Fr2PtH4 in I4/mmm by HSE06 hybrid DFT → calculated electronic band gap 3.2 eV
CaAs2O6 in P-31m, #162 by r2SCAN meta-GGA → shear modulus μ 72.7 GPa, Young modulus 185 GPa, Poisson's coefficient ν 0.27, volumetric mass density 4.59 g/cc, bulk modulus B 121 GPa, elastic anisotropy (universal index) 1.3
RuCoP in Pnma, #62 by r2SCAN meta-GGA → Co 3d projected DOS at the Fermi level (states/eV per Co atom) 0.64, Ru 4d projected DOS at the Fermi level (states/eV per Ru atom) 0.76, P 3p projected DOS at the Fermi level (states/eV per P atom) 0.083
elpasolite GdNaCs2F6 by r²SCAN shifted to the HSE06 gap → direct absorption edge (α = 10 μm⁻¹) 9.70 eV, direct-transition absorption coefficient α(589 nm) 0.00 per μm, photovoltaic efficiency limit of a 0.5 μm film from direct optical transitions 0.0 %
Sr2CdO2Cl2 in C2/m by r²SCAN+SOC → energy separation of the spin-split valence bands 0.00 meV, k-linear spin-splitting coefficient of the valence band 0.00 eV Å, conduction-band spin splitting Δ_c 0.00 meV, CB spin-splitting coefficient α 0.00 eV Å
Pd2Pt3Sn2 in C2/m by r2SCAN meta-GGA → bare plasma frequency ω_pl 5.38 eV, root mean square (RMS) electron velocity on the Fermi surface 6.81 ×10⁵ m/s, ρ_0λ product 12.5 ×10⁻¹⁶ Ω m², plasma frequency along the direction where it is lowest 4.59 eV, Drude plasma energy (maximum over directions) 6.13 eV, electrical resistivity times electron mean free path (ρ·λ) for transport along the best axis 9.88 ×10⁻¹⁶ Ω m²
ErCoGa in Pnma by r2SCAN meta-GGA → reflectance at 450 nm 47 %, reflectance at 550 nm 50 %, reflectance at 633 nm 49 %, reflectance at 650 nm 49 %
ordered Zr0.5Ti0.5Au2 in P4/mmm, #123 by r2SCAN meta-GGA → absorptive part of the interband relative permittivity at 0.5 eV 21, absorptive part of the interband relative permittivity at 0.75 eV 34, absorptive part of the interband relative permittivity at 1 eV 32, absorptive part of the interband relative permittivity at 1.25 eV 21, absorptive part of the interband relative permittivity at 1.5 eV 23, absorptive part of the interband relative permittivity at 2 eV 21
ZnAu3Ca2 in Pmm2, #25 by r2SCAN meta-GGA → unscreened free-electron (Drude) plasma energy 5.71 eV, smallest principal Drude plasma energy ħω_p 4.84 eV, position of the lowest plasmon resonance 8.94 eV, localised surface plasmon Q factor (−ε_1/ε_2) for 633 nm light 0.78, percentage of solar radiation absorbed by an opaque slab 33 %, visible light transmission (VLT) through a 10 nm film 42 %
Ni2ZrSi2 in I4/mmm, #139 by r2SCAN meta-GGA → principal EFG component V_zz at the Zr site 0.72 ×10²¹ V/m², EFG asymmetry (Zr) 0.00, Zr quadrupolar coupling magnitude 3.08 MHz, highest nuclear quadrupole resonance frequency of zirconium 0.924 MHz, principal EFG component V_zz at the Ni site 0.44 ×10²¹ V/m², EFG asymmetry (Ni) 0.00
LiPb2BrCl4 in C2/m by r²SCAN+rVV10 → formation energy per atom -1.5 eV/atom
GaRbH3 in Imm2, #44 by r2SCAN meta-GGA → Ga–H nearest-neighbor distance 1.61 Å, Rb–H nearest-neighbor distance 2.80 Å